Calculated properties

amorphous In-Ga-Zn-O (In:Ga:Zn = 4:2:3), In atom (bonded to 5 O at 2.08 to 2.21 Å), quenched structure 5, no defects by r2SCAN meta-GGA (remark: such values missed their lab check, which had only other elements; a learned potential made the glass) => C_Q (e²qQ/h) of ¹¹⁵In -204 MHz, quadrupolar asymmetry 0.76